Calculated properties

When RbCdInBr6 (P312) is calculated with r²SCAN+rVV10 shifted to the HSE06 gap, the ordinary refractive index at 589 nm is 1.87 and the nc(589 nm) is 1.85.
We ran r²SCAN+rVV10 shifted to the HSE06 gap on Na₃La₅Cl₁₈ (P-6, No. 174) and found that its ordinary refractive index at 589 nm is 1.86 and its nc(589 nm) is 1.89.
We ran r²SCAN+rVV10 shifted to the HSE06 gap on Dy4N2Te3 (P21/c) and found that its refractive index at 589 nm for light polarized at 3° to a is 2.87, its refractive index at 589 nm nearly normal to the ab plane is 3.11 and its refractive index along the b axis at 589 nm is 3.12.
We ran r²SCAN+rVV10 shifted to the HSE06 gap on CoVSe3 (Ama2) and found that its refractive index na at 589 nm is 2.78, its refractive index along the b axis at 589 nm is 3.51 and its nc(589 nm) is 2.77.